Computed values

Q: What does r2SCAN+rVV10 give for the antipolar Pbca phase of Hf0.5Zr0.5O2 with Sr substituted on 3.12% of the cation sites and 1.56% of the O sites vacant for charge compensation (in-plane lattice fixed to the polar phase's (001) plane at -3% biaxial strain, most stable orientation of this phase, one Zr16Hf15SrO63 special quasirandom structure)?
A: The effective coordination number of Sr is 6.2, the mean bond length around Sr is 2.446 Å, the effective coordination number of Hf is 6.7, the mean bond length around Hf is 2.121 Å, the effective coordination number of Zr is 6.7 and the mean bond length around Zr is 2.139 Å.

Q: What does r2SCAN+rVV10 give for antipolar orthorhombic (Pbca) Hf0.5Zr0.5O2 with Sr on 6.25% of the cation sites and W on 6.25% of the cation sites (stress-free, one quasi-random Hf14Zr14Sr2W2O64 cell)?
A: The effective coordination number of Sr is 6.9, the mean bond length around Sr is 2.392 Å, the effective coordination number of Hf is 6.7, the mean bond length around Hf is 2.133 Å, the effective coordination number of Zr is 6.7 and the mean bond length around Zr is 2.146 Å.